Calculated properties

We ran r2SCAN+rVV10 on vacancy-ordered double perovskite cesium hexachlorostannate and found that its theoretical Kane energy parameter of the lowest vertical band-to-band transition is 0.00 eV.
We ran r2SCAN on rhombohedral K3Ag3Sb2 (No. 166) and found that its theoretical Kane energy parameter of the lowest vertical band-to-band transition is 4.10 eV.